Computed values

HSE06 run on 4H-SiC, Cu substitutional on Si, 4H polytype, charge -1, spin 1, on the hexagonal site of Si, about C3v symmetry, nucleus: C with 4 Si at 1.88 to 1.90 Å, 4.76 Å from the atom with the most spin, mean of 6 alike (remark: not fully relaxed) finished: smallest-magnitude principal component of the carbon-13 HFC tensor = 3.78 MHz, middle principal component of the carbon-13 HFC tensor (ordered by magnitude) = 3.90 MHz, principal ¹³C hyperfine coupling constant of largest magnitude = 9.57 MHz, core spin-polarisation contribution to the ¹³C Fermi contact term = -1.97 MHz